Computed values

formula	symmetry	case	theory	remark	result
Nb3MoSe2Te6	P3m1	-1.5% uniaxial strain along [1-100]	r2SCAN+rVV10	-	DOS near E$_F$ (about ±0.4 eV) 0.648 states/eV per atom; E$_{strain}$ 1.933 meV atom⁻¹; uniaxial stress σ (positive in tension) -1.495 GPa
MgCdHg2S4	R3m	-	DFT-PBEsol	doubtful: the gap is so narrow that the bands may be inverted	hole effective mass (harmonic mean over directions) 0.132 m0
C$_6$H$_{23}$N$_3$NiO$_7$Te	P-1, #2	-	rVV10+U	-	magnetization M 0.05 μ_B/atom
Ba$_2$O$_6$SbTl	P4/mmm, #123	ordered, space group P4/mmm, 67% unlike pairs	PET-MAD-S 1.6 (machine-learned potential)	-	relative energy vs. Fm-3m ordering 13.01 meV atom⁻¹
AgBrCuI	P3m1, #156	-	WC	doubtful: it includes the strain energy of another functional's geometry	E$_f$ -0.31 eV per atom
Y2Sc2BiTe3	Cmmm	-	PET-MAD-S 1.6 (machine-learned potential)	-	E$_f$ -1.31 eV per atom
MoSe$_8$Sn$_3$	P-3m1, #164	-	rev-vdW-DF2	-	volume per atom 24.7 Å³ per atom
Co4Pd3Ni3	P3m1	+2% uniaxial strain along [11-20]	BEEF-vdW	-	DOS near E$_F$ (about ±0.2 eV) 1.164 states/eV per atom; spin polarization near the Fermi level -71.90 %; largest local magnetic moment (spin contribution) 1.854 μB